First-principles data

At the BEEF-vdW level, MgSn2ZnTe4 (#10) shows an E_f of -0.4 eV atom⁻¹.

According to GGA-PBEsol, Pd6Ni (C2/m) has a V/N of 14 Å³/atom.

At the HSE level, Nb8Ti (#139) shows an electronic density of states near the Fermi level (within about 0.2 eV) of 1.191 states/eV per atom.

At the GGA-PBEsol level, Fe3CoMnNi (#99) (-1.6% biaxial strain in the (001) plane) shows an electronic density of states near the Fermi level (within about 0.2 eV) of 1.345 states/eV per atom, a spin polarization around the Fermi energy of -28.45 %, a largest local magnetic moment (spin contribution) of 2.686 Bohr magnetons, an E_strain of 1.250 meV atom⁻¹ and an avg. in-plane stress (+ = tension) of -0.710 GPa.

At the r²SCAN level, Cd2TaN3 (C2/m) (+2.4% uniaxial strain along [100]) (remark: doubtful) shows an electron effective mass m* of 0.30 m₀.

At the r²SCAN level, K2TaNbO6 (#8) (-1% uniaxial strain along [001]) shows an electron effective mass m* of 0.49 m₀.

At the PET-OMat-S+D3(BJ) (machine-learned potential) level, hexagonal strontium nickelate (+3% uniaxial strain along [1-100]) shows an E_strain of 5.079 meV atom⁻¹ and a tension-positive uniaxial stress of 4.455 GPa.

At the PET-OMat-S (machine-learned potential) level, WZrSiGe3 (#5) shows a lowest zone-center optical phonon frequency (negative if imaginary) of 93.25 cm-1.